First-principles data

Task: estimate the TASK on r2SCAN geometries result for AlSb (space group F-43m) doped with 5.4×10²⁰ cm⁻³ Cd occupying 3.12% of the Al sublattice (neutral dopant repeated periodically, cell clamped at the dopant-free r2SCAN+rVV10 lattice, SO coupling ignored) (remark: not checked against measurements).
Answer: energy of the VBM above the Fermi level for the undoped host at the same hole concentration, assuming rigid bands 0.181 eV and Fermi-level DOS of the undoped crystal in the rigid-band approximation (RBA) at the same hole density p 4.5e+21 per eV per cm³

Task: estimate the r2SCAN result for Lu on Hf's site next to Lu on Hf's site in monoclinic HfO2 (P21/c) (net spin 1 μB at charge -1 and 0 μB at charge -2, in a metastable form at charge -2) (remark: one charge is never the lowest (negative U); the pair isn't bound at some charges; such values missed their lab check).
Answer: accepting-mode phonon energy ħΩ for charge state -1, along the -1/-2 configuration coordinate 17 meV, E_rel (q = -2, from the q = -1 geometry) 0.59 eV, Huang-Rhys parameter for charge state -2, from the relaxed geometry of charge state -1 14, accepting-mode phonon energy ħΩ for charge state -2, along the -1/-2 configuration coordinate 29 meV and emission FWHM at 0 K for electron capture in charge state -1 0.46 eV

Q: What does HSE06 ΔSCF on r2SCAN+rVV10 geometries give for a C atom (in CHFeO2; bonded to H and 2 O) of the adsorbed product of the step O-Fe(C5H5)* + HCOOH → O-Fe(O2CH)* + CpH (earlier: FeCp2 binds at O-H and loses Cp as CpH) on α-cristobalite SiO2(101) with 4.9 Q³ silanols/nm² (adsorbate coverage of 0.61 per nm²) (remark: its lab check passed, but had no case like this; the product may have lower forms; less sure, as electrons probably drifted into a level that the hole pulls down)?
A: The C 1s binding energy (referenced to the vacuum level of the adsorbate-free surface, calibrated to one measured line) is 294.73 eV.

Q: What does r2SCAN give for Sn substituting for Ga at the As core of a 30° Shockley partial in gallium arsenide (F-43m) (Burgers vector 1/6⟨112⟩, line along ⟨110⟩, glide plane (111), core structure: glide set, with its core atoms paired along the line, one defect per 16.0 Å of line)?
A: The distance between tin and its closest atom in the bulk, charge +1 is 2.60 angstrom and the Löwdin partial charge of Sn in the bulk for the +1 charge state is 0.50 e.

Q: What does DD-PBE0 on HSE06 geometries give for a complex of a substitutional Ga impurity at the Zr site and a substitutional Ta impurity at the Zr site in baddeleyite (zirconia) (charge -1, spin 1/2, about C1 symmetry, nucleus: O with 1 Ta at 2.03 Å and 2 Zr at 2.09 to 2.12 Å, 2.03 Å from the atom with the most spin)?
A: The isotropic ¹⁷O HFCC is 3.65 MHz, the A_dip(¹⁷O) (A∥ = A_iso + 2A_dip) is -3.97 MHz, the ¹⁷O quadrupolar coupling constant CQ is 2.38 MHz and the site spin magnetisation (Voronoi-cell integration) is 0.045 electrons.

Q: What does G0W0@ωB97X-D3(BJ)//ωB97X-D3(BJ) give for gaseous Ir(MeCp)(CO) (name: carbonyl(methylcyclopentadienyl)iridium) (remark: not checked against measurements; a ground state's spin is unsure)?
A: The BE of occupied level 13 (levels counted from the highest, degeneracies grouped) is 13.3 eV, the BE of occupied level 14 (levels counted from the highest, degeneracies grouped) is 13.6 eV, the BE of occupied level 15 (levels counted from the highest, degeneracies grouped) is 14.1 eV, the BE of occupied level 16 (levels counted from the highest, degeneracies grouped) is 14.3 eV, the BE of occupied level 17 (levels counted from the highest, degeneracies grouped) is 14.9 eV and the BE of occupied level 18 (levels counted from the highest, degeneracies grouped) is 14.9 eV.

Task: estimate the DD-PBE0 on HSE06 geometries result for a substitutional W impurity at the Si site in 3C-silicon carbide (3C polytype, charge +1, spin 1/2, about D2d symmetry, nucleus: Si with 4 C at 1.88 to 1.89 Å, 5.34 Å from the atom with the most spin, mean of 8 alike) (remark: the isotropic part lacks core polarization).
Answer: ²⁹Si isotropic hyperfine coupling constant -1.95 MHz and anisotropic part b of the silicon-29 hyperfine interaction (where A∥ = a + 2b) -0.10 MHz

Task: estimate the r2SCAN result for Ge dopant replacing Si at the Frank partial bounding an intrinsic stacking fault in silicon (Fd-3m) (Burgers vector 1/3⟨111⟩, line along ⟨110⟩, fault plane (111), core structure: 5/7 ring, with every atom fourfold, one defect per 15.4 Å of line) (remark: this method missed its lab check).
Answer: dislocation binding energy of the defect with charge 0, positive if attractive 0.13 eV

Task: estimate the r2SCAN+rVV10//rev-vdW-DF2 result for SiFN(CH3)2* on NiSi(010) (Ni/Si termination, cell with b < a < c) (remark: the same calculation in rev-vdW-DF2 missed its lab check).
Answer: E_f vs. CH4(g), NH3(g), SiH4(g), HF(g) and H2(g) -1.67 eV

Task: estimate the r2SCAN ΔSCF on r2SCAN+rVV10 geometries result for a C atom (bonded to 3 H and N) of intact adsorbed MeNH2 on bare α-Al2O3 (0001) substrate (adsorbate coverage of 0.73 per nm²).
Answer: C 1s binding energy (referenced to the vacuum level of the adsorbate-free surface, calibrated to one measured line) 292.05 eV

Q: What does PBEsol give for the band of the antisymmetric Ga-O stretch of OH bonded to Ga and W (mixed with the skeletal bend at W bonded to four F and three O; symmetric W-O stretch of OH bonded to Ga and W; one mode per cell) at the reacting site after the step O-WF5* + H2O → O-WF4(OH)* + HF (earlier: WF6 binds at O-H and loses F as HF) on a-InGaZnO4 with 6.9 surface OH sites per nm² (slab model with a cell area of 1.2 nm²) (remark: not checked against measurements; one small patch, and a learned potential made the glass; the product may have lower forms)?
A: The IR intensity per cell with the field normal to the surface is 11 km/mol.

Task: estimate the r2SCAN on r2SCAN+rVV10 geometries result for the reaction Si-O + CH3OH → Si-OCH3 + H-O of one molecule with one Si-O bond in amorphous SiO2 with one OH group per six Si atoms (Si36O75H6 model) (single 1.63 Å bond picked for low TS energy, attacked Si 4-fold coordinated by O, leaving O 2-fold coordinated by Si, bond angle at that O 136°) (remark: barely checked against measurements; the glass is a bond-switching model; probably about 0.2 eV too low, to judge by coupled cluster on molecules).
Answer: barrier height ΔE‡ relative to the infinitely separated molecule and glass 0.73 eV

Task: estimate the PBEsol result for Sc at the Σ9 (221)[1-10] symmetric tilt grain boundary in bcc Mo (1.12 solute atoms per nm²) (remark: the same calculation in r2SCAN missed its lab check).
Answer: E_seg at the most stable site (reference: most stable site in bulk Mo, negative = bound) -1.18 eV

Task: estimate the RPBE result for a normal Si-O bond near the interface of (001) monoclinic HfO2 on amorphous SiO2 (0.6 Å into the amorphous SiO2 from interface 1, total charge 0, reaction: Si-O + NH3 → Si-NH2 + H-O) (remark: one path at one site in one model; the bonds that change differ from those named; more than one step, with one saddle converged; not checked against measurements).
Answer: transition-state energy relative to the isolated neutral site and gas-phase NH3 2.04 eV

Task: estimate the rev-vdW-DF2 result for the reaction Co(iPr-amd)2* → Co(CH3CH(CH2)NC(CH3)NCH(CH3)CH3)(iPr-amd)* + H* on Co/Si-terminated CoSi(100) precovered with 20.5 Co per nm² (1.56 nm² cell, iPr-amd: N,N'-diisopropylacetamidinate) (remark: this method missed its lab check on clean surfaces' barriers).
Answer: transition-state energy relative to the adsorbed reactant 0.66 eV and transition-state energy referenced to the vapour-phase reactant -4.31 eV

Task: estimate the RPBE result for diffusion of the interstitial F along the coincidence interface of Si-terminated CoSi2(111) with β-Si3N4(0001) (near-coincidence 4:1 cell, rotated through 0°, Si3N4 layer under -1.2% and -1.2% in-plane strain) (remark: the same calculation in r2SCAN missed its lab check; an idealized interface; some host atoms leave their sites in the lowest form; depends on the coverage, as the cell is narrow).
Answer: energy of the defect at the boundary minus that of the same defect in bulk CoSi2 -1.59 eV

Task: estimate the harmonic transition-state theory on RPBE//rev-vdW-DF2 result for the reaction Ru(hfac)2(CO)2* → Ru(hfac)2(CO)* + CO* on Ru(0001) precovered with 5.0 O per nm² (1.59 nm² cell, hfac: hexafluoroacetylacetonate) (remark: may be too fast, as any rise to the separated fragments isn't counted; the reactant is unbound in this method, so this means little).
Answer: log₁₀ of the forward rate constant kf (s⁻¹) at 200 °C 11.0, log₁₀ of the forward rate constant kf (s⁻¹) at 300 °C 11.3 and log₁₀ of the forward rate constant kf (s⁻¹) at 400 °C 11.6

Task: estimate the optB88-vdW//rev-vdW-DF2 result for BF2 adsorbed on Rh(100) (remark: the same calculation in rev-vdW-DF2 missed its lab check).
Answer: formation energy relative to HF(g), BH3(g) and H2(g) -3.72 eV

Q: What does r2SCAN give for an O atom (bonded to 3 Ga; 3.21 Å from the defect) at an O vacancy (charge +2; the missing O was bonded to 2 In and 1 Ga; nearest metals Ga at 2.1 Å, In at 2.2 Å, In at 2.4 Å, Ga at 2.9 Å and Ga at 3.4 Å) in amorphous indium gallium oxide with an atomic In:Ga ratio of 1:2 (remark: not checked against measurements; a learned potential made the glass; without the cell's charged background, about 0.2 eV higher per unit of positive charge; with the core hole its sign may differ)?
A: The O 1s BE shift (initial state only) vs. mean O BE of the defect-free film is 0.19 eV and the O 1s binding energy shift without final-state effects, relative to the same atom in the absence of the defect is -0.04 eV.

Task: estimate the PBE0-D3(BJ)/SMD//B3LYP-D4 result for H3PO4-mediated Si–N bond scission by water at the SiF2-NH unit of the SiF2NH(SiH2NH)3 ring (silicon nitride cluster model, aqueous phase) (microsolvated by 3 extra waters, 1 mol/L etchant, associative route) (remark: this method missed its lab check; ωB97M-V's Si-N barriers are far below those from measured etch rates).
Answer: Gibbs free energy barrier at 25 °C (largest rise from the reactants or any preceding minimum) 73.2 kJ/mol and log10 k (Eyring, per bond, k in s⁻¹, 25 °C, 1 M etchant) 0.0

Q: What does HSE06-D3(BJ)//r2SCAN+rVV10 give for the ligand transfer O* + SOF2 → O-SOF* + F*, which hands F to a top Zn atom (originally bonded to 3 O) on bare (10-10) surface of wurtzite ZnO (in-plane supercell area: 1.34 nm2) (remark: not checked against measurements)?
A: The ΔE‡ relative to the adsorbed state is 0.56 eV, the transition-state energy relative to the separated reactants is -0.35 eV and the barrier height for the reverse reaction is 1.83 eV.

Task: estimate the r2SCAN result for the recoil ejection of Ni from the surface of clean NiO(100) surface (primary knock-on atom Ni, 0.01 Å deeper than the outermost atom, 5 Ni–O bonds to the slab, directed along the normal toward vacuum, 1.38 nm² cell, 0 K) (remark: not checked against measurements).
Answer: frozen-geometry removal energy E_rem of neutral Ni 8.05 eV

Task: estimate the HSE06 result for interstitial O in amorphous In-Zn oxide (In:Zn = 5:1) (at a site where it rests at charge 0 as a peroxide ion, with O bonded to Zn at 1.95 Å, In at 2.36 Å, and O bonded to Zn at 2.12 Å, In at 2.15 Å) (remark: a learned potential made the glass; not checked against measurements, and a related check on crystals missed; the RPA puts such levels lower in energy; one site in one model; includes a lasting rearrangement of the glass).
Answer: transition level (0/-2) below Ec 0.43 eV

Task: estimate the r2SCAN on HSE06 geometries result for a substitutional Co impurity at the Ti site in tetragonal strontium titanate (charge +1, spin 1, about C1 symmetry, nucleus: Ti with 6 O at 1.84 to 2.11 Å, 3.96 Å from the atom with the most spin) (remark: hardly checked against measurements for such a metal; a lower, rearranged state exists; some of the distortion may be the host's own; in a test radical the isotropic part was over 25% off the all-electron value).
Answer: isotropic part of the ⁴⁷Ti hyperfine tensor 0.07 MHz and dipolar hyperfine constant T for ⁴⁷Ti (A∥ = a_iso + 2T) 0.20 MHz